Calculations on LiMg2InTe4 (I-42m) with HSE06 yield a magnetic moment per atom of 0.00 Bohr magnetons per atom.
Calculations on Nb3Ni2 (I4/mmm) with r2SCAN yield a volume per atom of 15.1 A^3/atom.
Calculations on molybdenum(IV) oxide (Pnma) with r2SCAN+U yield a modulus of elasticity in shear of 79 GPa and an E of 206 GPa.
Calculations on Co4Ta2O9 (P-3c1) with r2SCAN yield an enthalpy of formation of -2.04 eV per atom.
In experiments on TiB (Pnma), the Young's modulus is 467 GPa. Calculations on B27-titanium monoboride with r2SCAN yield a modulus of elasticity in shear of 202 GPa and an E of 462 GPa.
Calculations on Sr2(O2)F2 (C2/m) with an optimally tuned hybrid with spin-orbit coupling yield a computed band gap Eg of 7.37 eV.
With r2SCAN, we obtain for ThMn2Ge2 (I4/mmm) a lowest antisite pair formation energy of 2.85 eV.
With the study of adsorption in HSE06 (starting from r2SCAN's structures), we obtain for a (110)-oriented B2 MgAu surface (Pm-3m) an energy of hydrogen adsorption with the Heyd–Scuseria–Ernzerhof (HSE06) functional of 0.092 eV, an adsorption energy E_ads of CO calculated with the HSE06 hybrid functional of -0.25 eV and a HSE06 adsorption energy difference E_ads(H) − E_ads(CO) of 0.34 eV.
Calculations on Li4CrO5 (C2/c) with r2SCAN yield an enthalpy of formation of -2.07 eV per atom.
Calculations on Ba7MgMn4Fe4O24 (Cm) with r2SCAN yield a mass per unit volume of 6.06 g/cm³, a formation energy with respect to competing phases of 145 meV atom⁻¹, an E_coh per atom of 5.17 eV per atom and a Fermi-level density of states of 0.12 per eV per atom.
Calculations on Cd3ZnSe4 (P-43m) with HSE06 yield a computed band gap Eg of 1.70 eV.
With r2SCAN, we obtain for Er3Rh7P4 (C2/m) a volume per atom of 15.4 A^3/atom.
With r2SCANh, we obtain for SrHf4N6 (Cmcm) a computed band gap Eg of 1.46 eV.
With r2SCAN, we obtain for Ga2Si2O7 (P-1) a modulus of elasticity in shear of 72 GPa and an E of 185 GPa.
Calculations on Nb2PdIn (Pmma) with r2SCAN yield an elongation of the Wulff shape of 1.03, an equilibrium morphology flatness of 1.51, a Wulff area fraction of the main facet family of 34 %, an area-weighted mean surface energy from the Wulff construction of 1.515 J/m^2, an E_form (5 nm NP) of -0.096 eV per atom and a sphericity of the Wulff shape of 0.91.
Calculations on a (100)-oriented cubic tantalum monocarbide surface with the study of adsorption in HSE06+D4 (starting from r2SCAN's structures) yield an E_ads(H) from HSE06+D4 of 0.00 eV.